DFT results

formula, space group, system, method, remark, result
PtMnBaO6, P312, "neutral O vacancy, 27 atoms per supercell", PBEsol+SOC, "doubtful: the moment doesn't fit the electron count, so bands are partly filled on this k-mesh", total spin moment ms of the cell 5.153 μB; max. atomic spin moment ms 2.211 μB; largest single-atom μ_orb (magnitude) 0.084 μB
(010)-oriented YSeO3F surface, P2_1/m, d_slab = 14.0 Å, DFT (PBEsol), -, ionization potential (IP) 6.75 eV
ReMo2S5Te, Cm, "Sb at the Te position, site fraction 1/4", rev-vdW-DF2, doubtful: it includes the strain energy of another functional's geometry, substitution energy E_sub -0.21 eV
In2GaTeSe2, Cm, -, SG4, doubtful: it includes the strain energy of another functional's geometry, formation energy per atom -0.38 eV/atom
NbV3Te8, R-3m, "sheet, 1 layer", r2SCAN+D3(BJ), -, cleaving energy 0.41 J/m²
InAl3Cu2Ag, Amm2, -, r2SCAN meta-GGA, -, V/N 15.9 Å^3/atom
Ca6Ti11SbO24, Cm, -, r2SCAN meta-GGA, -, density of electronic states g(E) within roughly 0.4 eV on either side of the Fermi level 0.382 states/eV per atom
CuBiSF2, Cmcm, -, r2SCAN meta-GGA, -, calculated lowest direct bandgap 2.084 eV
MnGeS4, C2/m, "ultrathin sheet, 2-layer-thick film", r2SCAN+rVV10, -, net magnetic moment μ 0.49 μ_B/atom
Rh6IrFe2, C2/m, -, DFT (PBEsol), -, wavenumber of the lowest-lying optical phonon at the Brillouin zone centre (negative if imaginary) 107.3 cm^-1
SnAlS2, R-3m, -, DFT (PBEsol), -, density of electronic states g(E) within roughly 0.4 eV on either side of the Fermi level 0.212 states/eV per atom
(10-10)-oriented AlAg2Y3 surface, P-3m1, d_slab = 17.5 Å, HSE06 hybrid DFT, doubtful: it includes the strain energy of another functional's geometry, surface energy σ 1.13 J/m²
(11-20)-oriented InCdSbSe surface, R3m, d_slab = 11.2 Å, r2SCAN meta-GGA, -, electron affinity (EA) 4.00 eV
SnPd5Y, P4/mmm, -, DFT (PBEsol), -, B0 143 GPa
AlAg2Ca5, Fmmm, "Si at the Al position, site fraction 1/4", r2SCAN meta-GGA, -, density of electronic states g(E) within roughly 0.4 eV on either side of the Fermi level 0.630 states/eV per atom
chalcopyrite InAgTe2, -, "Br at the Te position, site fraction 1/16", DFT-LDA, doubtful: it includes the strain energy of another functional's geometry, substitution energy E_sub -0.19 eV